DFT results

Ru(C2H4)F4 adsorbed on Al/Ru-terminated RuAl(110) / rev-vdW-DF2 (remark: this method missed its lab check; some starts fell apart, so it may be short-lived) / formation energy (against Ru(s), CH4(g), HF(g) and H2(g)) 0.37 eV